Calculations on decohesion at a (100) layer of calcium atoms substituting for molybdenum in cubic Mo (molybdenum) (space group #229) (1 Ca per 4 primitive in-plane unit cells (planar density 2.52 × 10¹⁴ cm⁻²), electrically neutral cell, fracture plane between layers initially 1.58 Å apart) with PBEsol on rescaled r²SCAN geometries (remark: the same calculation in r2SCAN missed its lab check; may be of another magnetic state) yield a change in relaxed cleavage energy per calcium atom (energy of segregation from the crystal to the cleaved surface, negative means embrittlement) of -4.52 eV and a relative change in relaxed cleavage energy compared with the pristine crystal of -26.1 %.